Calculated properties

monoclinic HfO2, substitutional Si impurity at the Hf site adjacent to a substitutional Nb impurity at the Hf site, overall spin moment 1 μB when the defect charge is 0, 2 μB when it is -1, metastable arrangement when it is 0
functional: HISS
remark: the host also self-traps holes; such values missed their lab check
vertical emission energy if radiative (hole capture at charge -1): 3.87 eV
vertical photoionization energy (hole release from charge 0): 5.83 eV